Simulation summary

Formula; Space group; System; Theory; Remark; Result
tetragonal TaAs; I4₁md, no. 109; isolated [100] nanowire with a diameter of 0.44 nm, made, longitudinal transport at 300 K, one 3-atom TaAs₂ unit per period; r2SCAN; "not checked against measurements; the relaxation wasn't fully converged; magnetic here, unlike the bulk, perhaps spuriously"; "ballistic Landauer conductance 1.99 G₀; ballistic conductance per unit cross-sectional area 1.02 ×10¹⁵ S/m²; area-normalized ballistic conductance relative to bulk 24.9; bulk-normalized conductivity (CRTA, same τ as bulk) 26.8; relative contribution of the majority spin channel to the total ballistic conductance 100 %"
O₃ adsorbed on fluorinated rutile TiO₂(110) with 5.2 terminal and 5.2 bridging F per nm²; -; non-dissociative adsorption, θ = 0.87 nm⁻²; r²SCAN+rVV10; the surface is metastable, as it has a lower form; "substrate deformation energy E_def,sub 0.01 eV; adsorbate contribution to the deformation energy 0.00 eV; interaction energy (E_int) of the distorted fragments, adsorbate and surface -0.26 eV; nonlocal dispersion contribution to the adsorption energy -0.14 eV; adsorption-induced change in zero-point energy 0.03 eV; highest harmonic wavenumber of the adsorbate 1241 cm^-1"
amorphous SiO₂ sandwiched between Ru(0001) electrodes with 1.1 additional O atoms/nm²; -; "Si atom (bonded to 3 O at 1.63 to 1.67 Å and 1 Si at 2.49 Å; 1.3 Å from the defect's centre; 4.4 Å into the amorphous SiO2 from the electrode's outer plane) at an O vacancy (3.8 Å into the amorphous SiO2 from the electrode's outer plane) in a stack"; PBEsol ΔSCF on r²SCAN geometries; "atoms' shifts narrowly missed their lab check; one small model of the interface; the oxide's binding energies are probably too high"; EB(Si 2p) relative to EF, calibrated to one measured peak 102.43 eV
gaseous GeHMe2; -; name: hydridodimethylgermanium; ωB97X-D3(BJ); -; "Hirshfeld charge q(Ge) 0.25 e; Hirshfeld charge q of the H atom bonded only to the central Ge -0.07 e; Hirshfeld charge q(CH3) of each methyl ligand -0.09 e; Hirshfeld spin on Ge 0.76; Hirshfeld spin density on the terminal H of the central Ge atom 0.06; Hirshfeld spin population per CH3 ligand 0.09"
amorphous SiO2 with 4.1 OH per nm²; -; reaction O-H* + SiMe2(C2H4CF3)(NMe2) → O-SiMe2(C2H4CF3)* + HNMe2 (SiMe2(C2H4CF3)(NMe2) = (dimethylamino)dimethyl(3,3,3-trifluoropropyl)silane), 1.45 nm² cell; ωB97M-V//r²SCAN+rVV10; "not checked against measurements; one patch of a glass that a learned potential made; the slab has a lower form"; "final-state energy with products adsorbed, relative to reactants at infinite separation -1.65 eV; ΔE, separated reactants → separated products -1.16 eV; desorption energy of the gaseous by-product 0.48 eV"
cubic Ni₂Zn₁₁; I4̄3m, no. 217; -; r²SCAN+rVV10//rev-vdW-DF2; not checked against measurements; enthalpy of formation -0.17 eV atom⁻¹
non-crystalline In–Ga–Zn oxide with [In]:[Ga]:[Zn] = 10:1:1; -; "O atom (bonded to 4 In; 3.56 Å from the defect) at an O vacancy (charge +2; the missing O was bonded to 3 In; nearest metals In at 2.4 Å, In at 2.6 Å, In at 2.9 Å, In at 2.9 Å and Zn at 3.2 Å)"; r2SCAN; "such values missed their lab check; a learned potential made the glass"; "electric quadrupole coupling constant C_Q of the O-17 nucleus 1.82 MHz; electric-field-gradient (EFG) asymmetry η 0.44"
Cu₈₀O₂₀ in amorphous form; -; liquid-quenched; PBEsol; a learned potential made the glass; DOS(EF) 0.28 states/(eV atom)
Cl-covered AlN(101̄0) at a coverage of 13.0 Cl atoms/nm², starting from the clean surface; -; simulation cell with a 0.93 nm² cross-section parallel to the surface; r²SCAN+rVV10; a rebuilt layer, which a real surface needn't reach; no. of broken back bonds (whole cell) 11
V_O defect in the interface region of a-HfO₂ on a-In₃GaZn₂O₈; -; 3.3 Å from interface 1 in a-HfO₂, coordinated by 4 Hf; HSE06; one site in one model; "M_tot (spin) for charge state +2 0.00 μ_B; R_min(Hf-Hf) across the vacancy (charge +2) 3.19 Å"
adsorbate-free Cu₂O(111); -; ordered monolayer of the sulfonic acid C10H5F17O3S (R-SO3H → RSO3* + H*, R = 1H,1H,2H,2H-perfluorodecyl, H* on a surface anion), Γ = 1.61 molecules nm⁻², 1/cell; rev-vdW-DF2; "this kind of calculation missed its lab check; a non-stoichiometric surface may be more stable; includes a rearrangement of the surface"; film thickness from the topmost atom of the uncoated substrate to the topmost atom of the monolayer, ignoring hydrogen 8.8 Å
Mo; Im-3m; Ga on Mo's site at the top of the slip by 1/2[1-11] on (110); r2SCAN; not checked against measurements; "segregation energy at the site closest to the fault plane (negative = bound) -0.596 eV; change in fault energy per 1% of sites, estimated for a dilute random solid solution -23.3 mJ/m²"